fluorosilicate glass (SiOF) with 7 atomic percent fluorine (model composition Si₃₆F₈O₆₈), reaction Si-O + NH3 → Si-NH2 + H-O of one molecule with one Si-O bond, attack on Si bonded to 4 O, cleaving one typical 1.62 Å bond to O that bridges 2 Si at 150° | r²SCAN on r²SCAN+rVV10 geometries (remark: the same calculation in r2SCAN+rVV10 missed its lab check on reaction energies; the glass is a bond-switching model) | E(product) − E(empty glass) − E(free molecule) 0.96 eV
RuCl(CO)₂(ads) → RuCl(CO)(ads) + CO(ads) on Ru(0001) | rev-vdW-DF2 (remark: this method puts whole depositions too far uphill) | surface reaction energy ΔE, each adsorbate in its own cell -0.45 eV
non-crystalline In–Ga–Zn oxide with [In]:[Ga]:[Zn] = 2:1:1, O atom (bonded to 3 In and 1 Zn; 3.62 Å from the defect) at an O vacancy holding one H (charge +1; as H on metal; the missing O was bonded to 1 In, 1 Ga and 1 Zn; nearest metals Ga at 1.7 Å, Zn at 2.1 Å, In at 2.1 Å, In at 3.6 Å and In at 3.8 Å) | r2SCAN meta-GGA (remark: not checked against measurements; a learned potential made the glass; without the cell's charged background, about 0.2 eV higher per unit of positive charge; with the core hole its sign may differ) | O 1s binding energy shift without final-state effects, relative to the O average in the defect-free film 0.61 eV | O 1s binding energy shift without final-state effects, relative to the same atom in the absence of the defect 0.09 eV
non-crystalline In–Ga–Zn oxide with [In]:[Ga]:[Zn] = 1:1:4, O atom (bonded to 1 Ga and 2 Zn; 2.93 Å from the defect) at an O vacancy holding one H (charge +1; as H on metal; the missing O was bonded to 2 Ga and 1 Zn; nearest metals Zn at 1.9 Å, Ga at 1.9 Å, Ga at 1.9 Å, Ga at 3.2 Å and Ga at 3.4 Å) | HSE06 on r²SCAN geometries (remark: such values missed their lab check; a learned potential made the glass; the sign means little, as η is near 1) | ¹⁷O QCC (C_Q) -4.32 MHz